{"formula": "Sr₂HfSe₄", "sg": "I4/mmm, no. 139", "case": "at the lattice parameters of Ba₂HfSe₄", "xc": "r²SCAN", "mean distance to the nearest neighbour [Å]": 2.782, "mean distance from the Sr site to its 9 nearest neighbours [Å]": 3.530}
{"formula": "MgYCu₂", "sg": "P4/mmm, no. 123", "xc": "GGA-PBEsol", "volume [Å³ per atom]": 17.7}
{"formula": "SbGa₃Se₄TeS", "sg": "Cm, no. 8", "xc": "PET-MAD-S 1.6 (machine-learned potential)", "volume [Å³ per atom]": 28.1}
{"formula": "Ir2Au", "sg": "I4/mmm", "xc": "PET-OMAD-S (machine-learned potential)", "bulk modulus [GPa]": 259}
{"formula": "KNa₄I₅", "sg": "R-3m, no. 166", "xc": "GGA-PBEsol", "remark": "without LO-TO splitting", "top optical phonon [cm⁻¹]": 167}
{"formula": "K2AlInO4", "sg": "P2/m", "xc": "SevenNet-0 (machine-learned potential)", "volume [Å³ per atom]": 13.3}
{"formula": "SrMgSe₂", "sg": "R-3m, no. 166", "case": "+1.5% biaxial (0001) strain at constant perpendicular cell length", "xc": "r²SCAN", "mean distance to the nearest neighbour [Å]": 2.909, "shortest distance from Se to its first shell of neighbours [Å]": 2.845, "longest distance from Se to its first shell of neighbours [Å]": 3.100}
{"formula": "As2Se3", "sg": "C2/m", "case": "+3% uniaxial strain along [100]", "xc": "r²SCAN+D3(BJ)", "remark": "without LO-TO splitting", "top optical phonon [cm⁻¹]": 252}
{"formula": "NbVF₆", "sg": "I4/mmm, no. 139", "case": "(001) plane strained biaxially by +4.5%", "xc": "GGA-PBEsol", "strain normal to the (001) plane [%]": -0.545}
{"formula": "LuZr₄", "sg": "I4/m, no. 87", "xc": "PET-OMat-S (machine-learned potential)", "shear modulus (Hill average) [GPa]": 24.86, "Young's modulus (Hill average) [GPa]": 66.97, "elastic constant C11 [GPa]": 102.1, "elastic constant C12 [GPa]": 52.17, "elastic constant C13 [GPa]": 62.76, "elastic constant C33 [GPa]": 96.01}
{"formula": "RbAgSe", "sg": "P6₃/mmc, no. 194", "case": "at the lattice parameters of KAgSe", "xc": "GGA-PBEsol", "theoretical band gap [eV]": 0.21}
{"formula": "Sc₆NiRu₂Ir₃", "sg": "C2/m, no. 12", "case": "under uniaxial strain of +3% in the [010] direction, other dimensions fixed", "xc": "CHGNet 0.3.0 (machine-learned potential)", "remark": "without LO-TO splitting", "top optical phonon [cm⁻¹]": 197}